Simulation summary

r2SCAN+U shifted to the HSE06 gap run on Bi5V2O12 in C2 finished: refractive index at 589 nm (at 3° from c) = 2.63, refractive index at 589 nm (along b) = 2.66, refractive index at 589 nm (nearly perpendicular to the bc plane) = 2.89
r2SCAN+rVV10 shifted to the HSE06 gap run on Ba₄I₆O in P6₃mc finished: refractive index at 589 nm (across c) = 2.04, refractive index at 589 nm (along c) = 2.05
r2SCAN+U shifted to the HSE06 gap run on Co₂F₆Na in C2/m finished: refractive index at 589 nm (along b) = 1.18, refractive index at 589 nm (at 16° from c) = 1.53, refractive index at 589 nm (at 16° from a) = 1.61
r2SCAN+U shifted to the HSE06 gap run on LaCrTiO6 in P-31c finished: refractive index at 589 nm (across c) = 3.03, refractive index at 589 nm (along c) = 2.76
r2SCAN+U+rVV10 shifted to the HSE06 gap run on Cl₄KMoO in P2₁/c finished: refractive index at 589 nm (at 19° from a) = 1.97, refractive index at 589 nm (along b) = 2.01, refractive index at 589 nm (at 22° from c) = 2.05
r2SCAN+rVV10 shifted to the HSE06 gap run on HoPm₃Rb₄S₈ in R3̄m finished: refractive index at 589 nm (across c) = 2.31, refractive index at 589 nm (along c) = 2.18
r2SCAN+rVV10 shifted to the HSE06 gap run on C₇H₇NO₆Sr in P1̄ finished: refractive index at 589 nm (at 14° from a) = 1.53, refractive index at 589 nm (at 43° from b) = 1.80, refractive index at 589 nm (at 42° from c) = 1.84
r2SCAN+rVV10 shifted to the HSE06 gap run on AgGeLaTe₃ in P2₁/m finished: refractive index at 589 nm (at 27° from c) = 4.44, refractive index at 589 nm (along b) = 5.01, refractive index at 589 nm (at 14° from a) = 4.99
r2SCAN shifted to the HSE06 gap run on Li₂N₄NpU in I4̄m2 finished: refractive index at 589 nm (across c) = 3.47, refractive index at 589 nm (along c) = 4.14
r2SCAN shifted to the HSE06 gap run on ordered GeTe₀.₅S₀.₅ in P2₁/m finished: refractive index at 589 nm (at 4° from a) = 2.22, refractive index at 589 nm (nearly perpendicular to the ab plane) = 4.67, refractive index at 589 nm (along b) = 5.52
r2SCAN+U shifted to the HSE06 gap run on AgCuFeO₄ in C2/m finished: refractive index at 589 nm (at 6° from a) = 2.03, refractive index at 589 nm (along b) = 3.24, refractive index at 589 nm (nearly perpendicular to the ab plane) = 3.16
r2SCAN shifted to the HSE06 gap run on BaCdF₄ in Cmc2₁ finished: refractive index at 589 nm (along a) = 1.54, refractive index at 589 nm (along b) = 1.53, refractive index at 589 nm (along c) = 1.53
r2SCAN shifted to the HSE06 gap run on Ba2Pu3O8 in C2/m finished: refractive index at 589 nm (perpendicular to the bc plane) = 1.88, refractive index at 589 nm (along c) = 2.24, refractive index at 589 nm (along b) = 2.24
r2SCAN+rVV10 shifted to the HSE06 gap run on C16H19BrO3 in P-1 finished: refractive index at 589 nm (at 34° from b) = 1.58, refractive index at 589 nm (at 56° from b) = 1.77, refractive index at 589 nm (at 21° from c) = 1.88
r2SCAN+U shifted to the HSE06 gap run on Cl₃CoK in P6₃/mmc finished: refractive index at 589 nm (across c) = 1.72, refractive index at 589 nm (along c) = 1.75
r2SCAN+rVV10 shifted to the HSE06 gap run on Bi2Se2Cl7 in P4/n finished: refractive index at 589 nm (across c) = 3.14, refractive index at 589 nm (along c) = 2.24
r2SCAN+rVV10 shifted to the HSE06 gap run on AsCl₅Tl₂ in I4mm finished: refractive index at 589 nm (across c) = 2.24, refractive index at 589 nm (along c) = 2.06
r2SCAN+rVV10 shifted to the HSE06 gap run on Ba₃MnS₅ in I4/mcm finished: refractive index at 589 nm (across c) = 2.37, refractive index at 589 nm (along c) = 2.34
r2SCAN+rVV10 shifted to the HSE06 gap run on Y2TeSeS in C2/m finished: refractive index at 589 nm (at 12° from a) = 2.80, refractive index at 589 nm (at 54° from c) = 2.96, refractive index at 589 nm (along b) = 3.01
r2SCAN+rVV10 shifted to the HSE06 gap run on C₃H₃CuN₂ in P2₁/c finished: refractive index at 589 nm (nearly perpendicular to the ab plane) = 1.72, refractive index at 589 nm (along b) = 1.79, refractive index at 589 nm (at 4° from a) = 1.92
r2SCAN shifted to the HSE06 gap run on CMgN₂ in P6₃/mmc finished: refractive index at 589 nm (across c) = 1.62, refractive index at 589 nm (along c) = 2.35
r2SCAN shifted to the HSE06 gap + spin-orbit coupling run on BiCl₆In₂K in R3 finished: refractive index at 589 nm (across c) = 2.12, refractive index at 589 nm (along c) = 2.10
r2SCAN+U+rVV10 shifted to the HSE06 gap run on CsI₆MgV in C2 finished: refractive index at 589 nm (perpendicular to the bc plane) = 1.78, refractive index at 589 nm (along c) = 2.08, refractive index at 589 nm (along b) = 2.36
r2SCAN shifted to the HSE06 gap + spin-orbit coupling run on BrClH₂O₂Pb₂ in Cm finished: refractive index at 589 nm (perpendicular to the ab plane) = 2.12, refractive index at 589 nm (along b) = 2.24, refractive index at 589 nm (along a) = 2.41
r2SCAN+rVV10 shifted to the HSE06 gap run on Ce₃NpS₈Tl₄ in R3̄m finished: refractive index at 589 nm (across c) = 2.62, refractive index at 589 nm (along c) = 2.54
r2SCAN shifted to the HSE06 gap run on F₉K₅O₄U₂ in C2/c finished: refractive index at 589 nm (at 21° from a) = 1.52, refractive index at 589 nm (at 33° from c) = 1.55, refractive index at 589 nm (along b) = 1.63 [measured: F9K5O4U2 (phase not stated): refractive index 1.491 (at 589 nm, middle principal value)]
r2SCAN+rVV10 shifted to the HSE06 gap run on C₁₅H₁₇F₂NO₂ in P2₁ finished: refractive index at 589 nm (at 42° from c) = 1.58, refractive index at 589 nm (along b) = 1.79, refractive index at 589 nm (at 39° from a) = 1.83
r2SCAN shifted to the HSE06 gap run on Hf₄La₈MgO₂₀ in Pm finished: refractive index at 589 nm (along b) = 1.80, refractive index at 589 nm (at 44° from c) = 2.14, refractive index at 589 nm (at 45° from a) = 2.39
r2SCAN+rVV10 shifted to the HSE06 gap run on Au₂CaSiTe₄ in I222 finished: refractive index at 589 nm (along a) = 3.86, refractive index at 589 nm (along b) = 3.14, refractive index at 589 nm (along c) = 3.64
r2SCAN+rVV10 shifted to the HSE06 gap run on F₂HP in P2₁2₁2₁ finished: refractive index at 589 nm (along a) = 1.94, refractive index at 589 nm (along b) = 1.68, refractive index at 589 nm (along c) = 1.63
r2SCAN+rVV10 shifted to the HSE06 gap run on C14H16O5 in P-1 finished: refractive index at 589 nm (at 34° from b) = 1.58, refractive index at 589 nm (at 18° from a) = 1.72, refractive index at 589 nm (at 26° from c) = 1.81
r2SCAN shifted to the HSE06 gap run on Cs₂F₅Pt in P4/mmm finished: refractive index at 589 nm (across c) = 1.56, refractive index at 589 nm (along c) = 3.35